Computed values

Formula, Space group, System, Method, Result
triclinic Ge2La6RhS14, P1, -, r2SCAN, ⟨V_Bader⟩(La) 20.8 Å^3; ⟨V_Bader⟩(Rh) 16.2 Å^3; ⟨V_Bader⟩(Ge) 12.1 Å^3; ⟨V_Bader⟩(S) 27.0 Å^3
monoclinic AlSb2Ti8, C2/m, -, r2SCAN, net magnetization 0.0 μ_B/atom
Ti5Co2, C2/c, -, r2SCAN, electronic DOS at the Fermi energy 0.48 per eV per atom
monoclinic Ga3InMg6, P21/m, -, r2SCAN, volume 20 Å3/atom
monoclinic LaMg2Ni2, C2/m, -, r2SCAN, elastic shear modulus 24.8 GPa; elastic modulus 65.4 GPa; ν 0.32; density 4.97 g/cc; B 59.6 GPa; elastic anisotropy (universal index) 1.3
Y2Ni4GaSi3, P-4m2, -, r2SCAN, gallium 4p occupation number per atom 2.4; occupied Ga 4p band center relative to the Fermi level -3.67 eV; silicon 3p occupation number per atom 3.1; occupied Si 3p band center relative to the Fermi level -3.50 eV
cubic B12Pu, Fm-3m, -, r2SCAN, volume 8 Å3/atom
orthorhombic AuSc2Zn3, Fmmm, -, r2SCAN, ρλ figure of merit along the worst transport axis 19.6 ×10⁻¹⁶ Ω m²
triclinic C12H12AgN3O3S, P-1, -, r2SCAN+rVV10 shifted to the HSE06 gap, zero-frequency electronic refractive index 1.79; high-frequency relative permittivity 3.21; refractive index at 589 nm 1.83; birefringence in the long-wavelength limit 0.141; birefringence at 589 nm 0.156; Abbe no. 27
monoclinic Mg2N4TiZr, P2/m, -, r2SCAN, m_e* 0.49 mₑ
NaIn, Fd-3m, -, r2SCAN, bare conduction-electron plasma energy E_p 2.93 eV; lowest plasmon excitation energy 10.45 eV; solar absorptance α_s (opaque) 38 %; VLT (10 nm film) 10 %; average imaginary part of the interband relative permittivity (800–2500 nm) 26
orthorhombic BiBrMg2, Cmcm, -, r2SCAN+rVV10 shifted to the HSE06 gap, refractive index along the a axis at 589 nm 3.52; RI at 589 nm (along b) 2.56; index of refraction along c at a wavelength of 589 nm 2.98
monoclinic As2BaO8Zr, C2/m, -, r2SCAN, bulk modulus B_0 52 GPa
B2 IRb, -, -, r2SCAN+rVV10, second-order elastic constant C11 33.3 GPa; second-order elastic constant C12 6.7 GPa; second-order elastic constant C44 7.4 GPa
orthorhombic Hf6MnZn5, Immm, -, r2SCAN, zz component of the Mn electric-field-gradient tensor in its principal axis system -0.80 ×10²¹ V/m²; EFG asymmetry (Mn) 0.58; Mn NQCC (absolute value) 6.39 MHz; frequency of the uppermost Mn NQR line 1.81 MHz
trigonal Cl6CrSnTl, P312, -, r2SCAN+U+rVV10, net magnetization 0.0 μ_B/atom
orthorhombic CoGa4Y, Cmcm, -, r2SCAN, CIE 1976 lightness 80; CIE a* -1; b* 0.00; colour coordinate C* (CIELAB) 1
orthorhombic Al5Cu2Y, Immm, -, r2SCAN, yttrium 4d density of states at the Fermi energy per eV per yttrium atom 0.52; copper 3d density of states at the Fermi energy per eV per copper atom 0.061; aluminum 3p density of states at the Fermi energy per eV per aluminum atom 0.19
Hf3NbSn2C2, P3m1, 119Sn Mössbauer spectrum, r2SCAN, site-averaged isomer shift δ_IS (CaSnO3 or SnO2 reference) 1.98 mm/s
CuInTe2, R3m, -, r2SCAN+rVV10, plasma frequency 0.73 eV; RMS Fermi velocity 2.89 ×10⁵ m/s; ρ_0λ product 289 ×10⁻¹⁶ Ω m²; smallest principal plasma frequency 0.73 eV; maximum plasma frequency 0.74 eV; ρλ along the most favorable axis 274 ×10⁻¹⁶ Ω m²
Zn3V2O8, Cmce, -, r2SCAN shifted to the HSE06 gap, absorption threshold for vertical transitions at α = 1 μm⁻¹ 4.47 eV; calculated optical absorption onset relative to E_g 0.15 eV; absorption threshold for vertical transitions at α = 10 μm⁻¹ 4.65 eV; 589 nm absorption coefficient due to k-conserving transitions 0.00 per μm; ideal PCE at 0.5 μm absorber thickness (direct transitions only) 0.0 %
monoclinic BRbS3, P21/c, -, HSE06, calculated direct band gap 3.57 eV; calculated electronic band gap E_g with SOC included 3.47 eV
monoclinic Br8Fe2Ru, C2/m, -, r2SCAN+U+rVV10, ⟨V_Bader⟩(Fe) 12.4 Å^3; ⟨V_Bader⟩(Ru) 15.2 Å^3; ⟨V_Bader⟩(Br) 34.2 Å^3
monoclinic MgO20Ti11, Pm, -, r2SCAN+U, density 3.85 g/cc